First-principles data

We ran RPBE ΔSCF on r²SCAN+rVV10 geometries on an O atom (bonded to Mo, and to Pd of the surface) of intact adsorbed MoO2Cl2 on pristine Pd(111) (coverage = 0.95/nm2) (remark: its lab check passed, but had no case like this; at best metastable, as a reacted form is lower) and found that its O 1s binding energy (referenced to the Fermi level, calibrated to one measured line) is 529.83 eV.

When an O atom (bonded to Ru; accepting an H bond from N; one of 2 alike) of intact adsorbed RuO4 on TiN(111) with a complete NH monolayer at the would-be N positions (coverage = 1.08/nm2) is calculated with RPBE ΔSCF on r²SCAN+rVV10 geometries (remark: its lab check passed, but had no case like this; an idealized termination; a bond of the surface opens), the O 1s binding energy (referenced to the Fermi level, calibrated to one measured line) is 529.51 eV.